Compound; Space group; Case; Method; Result; experiment
Ba7Mo4Tc4O24; P-43m; -; r²SCAN; "ρ 6.83 g/cm3; formation energy with respect to competing phases 68 meV per atom; cohesive energy 5.82 eV atom⁻¹; density of states at the Fermi level 0.16 per eV per atom"; -
SrLa2ZnO5; Ccce; -; r²SCAN; volume per atom 15.1 Å³ per atom; -
FeO3; Im-3; -; r²SCAN; enthalpy of formation -0.59 eV atom⁻¹; -
BeGaSiP3; R3m; -; r2SCAN+rVV10; enthalpy of formation -0.34 eV atom⁻¹; -
Zr2(BO4)(PO4); I-4; -; r²SCAN; "modulus of rigidity (G) 111 GPa; Young's modulus (Y) 290 GPa"; -
MgOs2O6; P42/mnm; -; HSE06; "computed Eg^dir 1.55 eV; ρ 8.61 g/cm3; formation energy with respect to competing phases -95 meV per atom"; -
Ni3VO5; Pbcm; -; r2SCAN+U; "largest atom-resolved magnetic moment 1.68 μB; magnetic polarization J 0.00 T; E(lowest non-FM order) − E(FM) -66 meV per magnetic atom"; -
Zr3BN5; P4/ncc; -; r²SCAN; magnetic moment per atom 0.00 μ_B/atom; -
Pd2CuHg; P4/mmm; (110)-oriented surface; r²SCAN; work function 4.67 eV; -
TiCu4As2P2; P-3m1; -; r2SCAN+rVV10; "ρ 6.04 g/cm3; cohesive energy 4.18 eV atom⁻¹; density of states at the Fermi level 0.279 per eV per atom"; -
zinc-blende cuprous bromide; -; -; r²SCAN; "ρ 5.27 g/cm3; formation energy with respect to competing phases 48 meV per atom; cohesive energy 2.94 eV atom⁻¹"; density 5.05 g/cm³, cohesive energy 135 kcal/mol, or 2.93 eV per atom (thermochemical cycle)
LiMnNi4Ga2; Pmmm; -; r²SCAN; "largest atom-resolved magnetic moment 3.71 μB; magnetic polarization J 0.59 T; absolute spin polarisation at the Fermi level 13 %; E(lowest non-FM order) − E(FM) 10 meV per magnetic atom"; -
LiAg2Cl3; P-3m1; -; AFQMC on the volume (with the RPA's size correction); "AFQMC equilibrium volume 19.64 Å³ per atom; relative AFQMC correction to the equilibrium volume -1.5 %; B0 (AFQMC) 44 GPa"; -
FeOsO4; P21212; -; r2SCAN+U; enthalpy of formation -1.43 eV atom⁻¹; -
NbCo; Pnma; -; r²SCAN; enthalpy of formation -0.06 eV atom⁻¹; -
Zr2TiBi; I4/mcm; -; r²SCAN; volume per atom 22.2 Å³ per atom; -